Simulation summary

clean (001) surface of monoclinic HfO$_{2}$, ordered monolayer of the thiol C12H26S (R-SH → RS* + H*, R = dodecyl, H* on a surface anion), 3.79 molecules per square nanometre, with 1 in the computational cell by optB88-vdW on rev-vdW-DF2 geometries (remark: this kind of calculation missed its lab check; such changes were mostly too negative) => work function change upon coating (vacuum level shift, no band bending) -1.23 eV